[PBEsol] AlC3Cr2Ti2 MAX phase, (10-12) facet: work function φ = 4.14 eV
[r2SCAN] Al2Mn5W in P4/mmm, No. 123, (112) facet: work function φ = 4.48 eV
[r2SCAN] CoPd3S in R-3c, No. 167, (11-20) facet: work function φ = 5.01 eV
[r2SCAN] AuReTa6 in Pm-3, No. 200, (321) facet: work function φ = 4.01 eV
[r2SCAN] Al2CoFe in Imma, No. 74, (101) facet: work function φ = 4.42 eV
[r²SCAN+rVV10] SrCaAg2Bi2 in P21/m, (10-1) surface: work function φ = 3.97 eV
[PBEsol] MoV in Pm-3m, No. 221, (110) facet: work function φ = 4.70 eV
[r2SCAN] B9BeNb4V12 in P4/mcc, No. 124, (103) facet: work function φ = 4.26 eV